[N12] InGaAl₂O₆ (R3m): electron effective mass m* = 0.33 m_0
[r2SCAN-L] CuAgHgGeS₃Te (P1): mixing enthalpy with respect to Cm Ag₂HgGeS₃Te and Cm Cu₂HgGeS₃Te = -1.203 meV/atom
[PET-MAD-S 1.6 (machine-learned potential)] Y2ZrScSn4 (Cm): average volume per atom = 25.5 Å^3/atom
[GGA-PBEsol] In₂Al₂NSb₃ (R3m): lowest Γ-point phonon frequency excluding acoustic modes (imaginary reported as negative) = -180.2 1/cm
[AM05] ScIrRhSi₂ (I4̄m2): average volume per atom = 15.3 Å^3/atom
[GGA-PBEsol] V₂FePd₅ (I4/mmm): net spin moment = 0.47 Bohr magnetons per atom
[optB88-vdW] TaCo₃Al₂ (P4/mmm): electronic DOS in a window of about ±0.4 eV centered on the Fermi energy = 0.588 states/eV per atom
[r²SCAN] CrVO4-type gallium phosphate, fixed AlPO₄ cell: average nearest-neighbor distance = 1.582 Å, mean Ga-site bond distance (CN = 6) = 1.955 Å
[TM] cubic perovskite potassium tantalate, input structure in space group P4mm: E − E(Pm3̄m) = 0.00 meV/atom
[GGA-PBEsol] Ag₄CaBi₂ (R3̄m): average volume per atom = 22.3 Å^3/atom
[LMBJ] CdInPSe (R3m): electron effective mass m* = 0.13 m_0
[Stillinger-Weber (force field)] Hg₃Zn₂Te₅ (I4̄m2) (remark: without LO-TO splitting): ω_max(Γ) = 258 1/cm
[r2SCAN+D3(BJ)-ATM] Na₂ThCl₆ (P3̄1m): orientationally averaged electronic relative permittivity εr,∞ = 2.619, direction-averaged n(0) = 1.618, refractive index difference ne − no = -0.055
[HSE06] AlInTe2 (P4/mmm): average volume per atom = 27.4 Å^3/atom
[HISS] Sr₂Mn₂OTe₂F₂ (I4/mmm) (remark: without LO-TO splitting): ω_max(Γ) = 377 1/cm
[SevenNet-l3i5+D3(BJ) (machine-learned potential)] Bi₄As₂Se₃ (P3̄m1), -3% uniaxial strain parallel to [11̄00]: average volume per atom = 26.9 Å^3/atom
[MACE-MPA-0+D3(BJ) (machine-learned potential)] ZnGa₂SiP₄ (I4̄2m): lowest Γ-point phonon frequency excluding acoustic modes (imaginary reported as negative) = 96.52 1/cm
[MACE-MPA-0 (machine-learned potential)] VWN (P31m): second-order elastic constant C44 = 57.95 GPa, isotropic Poisson ratio (VRH) = 0.381, aggregate compressional wave velocity VP = 5.096 km s⁻¹, transverse wave speed cT in a polycrystalline solid = 2.235 km s⁻¹, ΘD (elastic) = 332.7 K
[HSE06] CTiV (P3m1), 3/3 superlattice: electronic DOS in a window of about ±0.4 eV centered on the Fermi energy = 0.522 states/eV per atom
[MACE-MPA-0 (machine-learned potential)] Ba₂CaAl (P4/mmm): lowest Γ-point phonon frequency excluding acoustic modes (imaginary reported as negative) = 57.69 1/cm
[DD-PBE0] KCaBiI6 (P312): calculated lowest direct bandgap = 4.377 eV
[PBEsol+DMFT] MnBeZn₂O₄ (I4̄2m), -0.8% uniaxial strain parallel to [110]: largest long-lived d-shell local moment in the paramagnetic state = 4.817 Bohr magnetons, largest instantaneous d-shell magnetic moment = 4.836 Bohr magnetons
[HSE06] MnRuNiAl (F4̄3m), +1.5% uniaxial strain parallel to [001]: average volume per atom = 13.0 Å^3/atom
[HSE06] Si₆CSn₂Ge₃ (C2), +0.8% (001) biaxial strain: calculated VBM–CBM gap = 0.48 eV